crystal & symmetry & system & measured & functional & remark & result \\
\hline
As2CRb2 & C2/m & - & - & r²SCAN50 & - & calculated direct band gap 4.182 eV \\
AgHf2Ni & Fm-3m & - & - & DFT-PBEsol & - & bulk modulus 148 GPa \\
InGa3PAs3 & Pmm2 & - & - & PET-OMat-S (machine-learned potential) & - & volume per atom 24 Å³ per atom \\
Ti2WNi & P4/mmm & - & - & DFT-HSE06 & without LO-TO splitting & highest optical phonon frequency at Γ 324 cm⁻¹ \\
C5Si2TiW2 & R3m & +2% uniaxial strain along [0001] & - & DFT-r2SCAN & - & lowest optical phonon frequency at Γ (imaginary shown as negative) 50.61 cm⁻¹ \\
Ba2O6PbPt2Sr & Cm & - & - & r²SCAN+rVV10 & - & orientationally averaged effective hole mass (harmonic average) 1.598 m_0; ΔE_mix vs. C2/m BaSrPtO3 and C2/m BaPbPtO3 -0.922 meV per atom \\
B-type O3Sc2 & C2/m & +1.5% uniaxial strain along [001] & unstrained O3Sc2 (Ia-3): electronic permittivity = 4 (from n squared), refractive index = 1.994 (at 589 nm) & DFT-r2SCAN & - & lowest optical phonon frequency at Γ (imaginary shown as negative) 117.0 cm⁻¹; ε∞ (isotropic average) 4.630; n∞ (orientational average) 2.152 \\
O6SrW2 & C2/m & - & - & DFT-PBEsol & - & lowest optical phonon frequency at Γ (imaginary shown as negative) 110.8 cm⁻¹ \\